DFT results

GGA-PBE gives neutral V_{S} (site 3 of 3) in ordered CdS0.75Se0.25 (space group P3m1) (32-atom supercell, referenced to the pure elements) (remark: doubtful: it includes the strain energy of another functional's geometry) a defect formation enthalpy ΔHf of 2.35 eV.
GGA-PBE gives a neutral O vacancy in BaZnBO3F (space group P-6) (28-atom cell) a mean radial shift ⟨Δr⟩ of the defect's first neighbours (negative if inward) of -0.186 Å and a largest displacement of a host atom of 0.418 Å.
LDA gives neutral V_{Ca} in CaCd2As2 (space group P-3m1) (30-atom supercell, referenced to the pure elements) (remark: doubtful: it includes the strain energy of another functional's geometry) a defect formation enthalpy ΔHf of 4.45 eV.
GGA-PBE predicts that a (110) surface slab of rhodium (thickness t ≈ 13 Å) has a workfunction of 4.66 eV.
LDA predicts that ruthenium(111) surface (space group Fm-3m) (t_film = 6.6 Å) (remark: doubtful: it includes the strain energy of another functional's geometry) has an E_surf of 2.79 J/m2.
PBE+D3(BJ) predicts that Mg6SiSnGe (space group Imm2) has a theoretical electronic band gap of 0.19 eV.
HSE06@PBE predicts that the (10-10) surface of wurtzite GaP (space group P63mc) (10.1 Å film) has an ionization potential (IP) of 5.70 eV. Experimentally, GaP (F-43m) has an ionisation energy of 5.86 eV.
revPBE predicts that Bi substituting for Ti in ZrTiO4 (space group I-4m2) (1 in 5) has a theoretical energy of the lowest unoccupied state relative to the highest occupied state of 0.155 eV.